First-principles data

LuCr2Si2 (space group I4/mmm) by DFT (r2SCAN) => enthalpy of formation -0.53 eV/atom